Simulation summary

| Formula | System | Method | Remark | Result |
|---|---|---|---|---|
| clean (110) surface of tungsten | surface W atom (bonded to H and 10 W; level with the adsorbate-free surface's top heavy atom; one of 2 alike) beside the adsorbed product of the step AlHMe2 → AlMe2* + H*, coverage 0.88 per nm² | r2SCAN on r2SCAN+rVV10 geometries | the product may have lower forms | W Bader charge (ground state) 0.12 e; final-state Bader charge of W, including the core-hole charge -0.46 e; initial-state W 4f7/2 CLS range over like atoms (max − min) 0.05 eV |
| W(001)/orthorhombic Hf0.5Zr0.5O2/W(001) stack with 6.0 extra O atoms per nm² | W atom (bonded to 2 O at 2.05 to 2.07 Å and 6 W at 2.69 to 3.23 Å; bonded to the added O; in the electrode's outer plane that the polarization points towards) at interstitial O (1.9 Å into the orthorhombic Hf0.5Zr0.5O2 from the electrode's outer plane that the polarization points towards) in a stack | r2SCAN | one small model of the interface; the stack has a lower, rebuilt form; includes a wider rearrangement of the stack | W Bader charge (ground state) 0.83 e |
| α-quartz SiO2(10-10) bearing 7.6 vicinal Si-OH per nm² | W atom (in F5W; bonded to 5 F, and to O of the surface) of the adsorbed product of the step O-H* + WF6 → O-WF5* + HF, coverage 0.76 per nm² | r2SCAN on r2SCAN+rVV10 geometries | the product may have lower forms; less sure, as electrons probably drifted into a level that the hole pulls down | final-state Bader charge of W, including the core-hole charge 3.22 e; screening electrons gained by the adsorbate with the core hole (Bader count, which overstates charge transfer) 0.47 |
| clean (100) surface of copper | W atom (in Cl4W; bonded to 4 Cl, and to 3 Cu of the surface) of the adsorbed product of the step WCl5 → WCl4* + Cl*, coverage 0.99 per nm² | r2SCAN on r2SCAN+rVV10 geometries | may be in another magnetic state; the product may have lower forms | W Bader charge (ground state) 1.47 e; final-state Bader charge of W, including the core-hole charge 1.12 e; W local magnetic moment (spin part, ground state) -0.01 μB; W local spin moment in the core-ionized state 1.82 μB; screening electrons gained by the adsorbate with the core hole (Bader count, which overstates charge transfer) 1.22 |